{"formula": "reaction SiH3Cl* → SiH2Cl* + H* on Si-terminated NbSi2(10-12) precovered with 7.8 CH3O per nm²", "case": "1.53 nm² cell", "xc": "optB88-vdW//rev-vdW-DF2", "remark": "the same calculation in rev-vdW-DF2 missed its lab check on clean surfaces' barriers; the surface itself rearranges; an adsorbed state may be short-lived; it may split as it lands; the layer rearranges into a higher form than its reference, and a lower one may exist; the barrier may be far too high, as the top wasn't joined to the reactant; no saddle, as the path falls straight to the products", "energy of the proposed path's top above the adsorbed reactant [eV]": 0.96}